First-principles data

## Ni substituted on the Cu sublattice at the Al-terminated θ-CuAl2(001) ‖ Ta-terminated WC-type TaN(0001) coincidence interface, substituting on the most open Cu site, one solute atom per 1.08 nm², matched at 3:15 surface cells, rotated by 15°, TaN strained by 0.1% and -3.7%
r2SCAN results
remark: not checked against measurements; an idealized interface, with no sites tried inside the TaN
segregation energy from a substitutional site in bulk CuAl2 (negative if bound): 0.21 eV